First-principles data

r²SCAN+rVV10 predicts that hydridodimethylaluminium adsorbed on a full inhibitor layer of (dimethylamino)trimethylsilane (bound by SiMe3(NMe2) + H* → SiC3H9* + C2H7N; 0.7 per nm²) on methylated amorphous SiO₂ as a model for SiOCH, with 2.8 Si–CH₃ nm⁻² and 1.4 OH nm⁻² (1.45 nm² cell) (remark: not checked against measurements; one patch of a glass that a learned potential made; the slab may have a lower form) has a molecular adsorption energy, E(surface + molecule) − E(surface) − E(molecule) of -0.89 eV.
ωB97M-V//r²SCAN+rVV10 gives (cyclopentadienyl)tris(dimethylamido)hafnium adsorbed on a full inhibitor layer of trimethoxy(phenyl)silane (bound by SiPh(OMe)3 + H* → SiC8H11O2* + CH4O; 2.5 per nm²) on amorphous HfO₂ film surface with an areal OH density of 6.7/nm² (1.19 nm² cell) (remark: not checked against measurements; one patch of a glass that a learned potential made) a molecular adsorption energy, E(surface + molecule) − E(surface) − E(molecule) of -0.91 eV.
rev-vdW-DF2//r²SCAN+rVV10 gives H2 adsorbed on amorphous WO3 with 4.1 OH per nm² (a model of tungsten's native oxide), carrying the product of O-H* + Ru(tmm)(CO)3 → O-Ru(CO)3(tmm·H)* (1.46 nm² cell) (remark: not checked against measurements; one patch of a glass that a learned potential made) a molecular adsorption energy, E(surface + molecule) − E(surface) − E(molecule) of -0.08 eV.
rev-vdW-DF2//r²SCAN+rVV10 gives bis(ethylcyclopentadienyl)ruthenium adsorbed on a full inhibitor layer of (dimethylamino)dimethyl(3,3,3-trifluoropropyl)silane (bound by SiMe2(C2H4CF3)(NMe2) → SiC7H15NF3* + ½ H2; 1.9 per nm²), less one molecule per cell, on bare (0001) face of ruthenium (1.57 nm² cell) (remark: not checked against measurements) a molecular adsorption energy, E(surface + molecule) − E(surface) − E(molecule) of -1.37 eV.
r²SCAN+rVV10 gives Mo(CO)6 adsorbed on a full inhibitor layer of iodoethane (bound by EtI → C2H5* + I*; 1.7 per nm²) on clean TiN(100) (1.78 nm² cell) (remark: not checked against measurements; its electronic state is in doubt) a molecular adsorption energy, E(surface + molecule) − E(surface) − E(molecule) of -1.40 eV.
rev-vdW-DF2//r²SCAN+rVV10 predicts that bis(cyclopentadienyl)dimethylhafnium adsorbed on a full inhibitor layer of aniline (bound by aniline → C6H6N* + ½ H2; 2.7 per nm²) on bare (110) face of tungsten (1.48 nm² cell) (remark: not checked against measurements; its electronic state is in doubt) has a molecular adsorption energy, E(surface + molecule) − E(surface) − E(molecule) of -0.72 eV.
optB88-vdW//r²SCAN+rVV10 predicts that MoF6 adsorbed on a full inhibitor layer of bis(dimethylamino)dimethylsilane (bound by SiMe2(NMe2)2 → SiC6H17N2* + ½ H2; 2.0 per nm²) on bare (110) face of molybdenum (1.54 nm² cell) (remark: not checked against measurements; the adsorbed precursor is ionized, so this holds only at about one per cell) has a molecular adsorption energy, E(surface + molecule) − E(surface) − E(molecule) of -2.44 eV.
HSE06-D3(BJ)//r²SCAN+rVV10 predicts that MoOCl4 adsorbed on Si(110), with one H on each top Si atom (1.25 nm² cell) (remark: not checked against measurements; an electron probably moves on adsorption; its electronic state is in doubt) has a molecular adsorption energy, E(surface + molecule) − E(surface) − E(molecule) of -0.72 eV.
r²SCAN+rVV10 gives bis(acetylacetonato)dioxomolybdenum adsorbed on a full inhibitor layer of (dimethylamino)trimethylsilane (bound by SiMe3(NMe2) + H* → SiC3H9* + C2H7N; 2.7 per nm²) on amorphous Al₂O₃ film surface with an areal OH density of 7.2/nm² (1.11 nm² cell) (remark: not checked against measurements; one patch of a glass that a learned potential made; the slab has a lower form) a molecular adsorption energy, E(surface + molecule) − E(surface) − E(molecule) of -0.90 eV.
r²SCAN+rVV10 gives Si(NCO)4 adsorbed on a full inhibitor layer of aniline (bound by aniline → C6H6N* + ½ H2; 5.4 per nm²) on bare Cu(111) (1.48 nm² cell) (remark: not checked against measurements) a molecular adsorption energy, E(surface + molecule) − E(surface) − E(molecule) of -0.45 eV.
optB88-vdW//r²SCAN+rVV10 gives bis(ethylcyclopentadienyl)ruthenium adsorbed on a full inhibitor layer of 3-hexyne (bound by hexyne + H* → C6H11*; 2.7 per nm²), less one molecule per cell, on a-MoO₃ with 4.1 OH/nm² (Mo native oxide model) (1.46 nm² cell) (remark: not checked against measurements; one patch of a glass that a learned potential made) a molecular adsorption energy, E(surface + molecule) − E(surface) − E(molecule) of -1.10 eV.
optB88-vdW//r²SCAN+rVV10 gives tricarbonyl(trimethylenemethane)ruthenium adsorbed on a full inhibitor layer of aniline (bound by aniline + OH* → C6H6N* + H2O; 3.6 per nm²) on wz-CoO(0001) with 5.7 bridging OH nm⁻², as a model of the native oxide on cobalt (1.40 nm² cell) (remark: not checked against measurements; this method nearly closes the oxide's gap) a molecular adsorption energy, E(surface + molecule) − E(surface) − E(molecule) of -0.82 eV.
r²SCAN+rVV10 predicts that MoO2Cl2 adsorbed on a full inhibitor layer of pyridine (bound by pyridine → C5H4N* + ½ H2; 5.2 per nm²) on clean c-TaN(100), distorted (1.54 nm² cell) (remark: not checked against measurements; the adsorbed precursor is ionized, so this holds only at about one per cell; the ideal slab's distortion is peculiar to this cell; the reference layer relaxed to a lower form) has a molecular adsorption energy, E(surface + molecule) − E(surface) − E(molecule) of -1.23 eV.
ωB97M-V//r²SCAN+rVV10 predicts that H2 adsorbed on amorphous Si3N4 with 4.3 NH2 and 4.3 NH per nm², carrying the product of N-H* + MoCp2H2 → N-MoH2(C5H5)* + CpH (1.16 nm² cell) (remark: not checked against measurements; includes a rearrangement of the surface; one patch of a glass that a learned potential made; the slab has a lower form) has a molecular adsorption energy, E(surface + molecule) − E(surface) − E(molecule) of -0.14 eV.
rev-vdW-DF2//r²SCAN+rVV10 gives tricarbonyl(trimethylenemethane)ruthenium adsorbed on clean NiAl(110) (0.92 nm² cell) (remark: not checked against measurements; the adsorbed molecule has a nearly broken bond) a molecular adsorption energy, E(surface + molecule) − E(surface) − E(molecule) of -1.21 eV.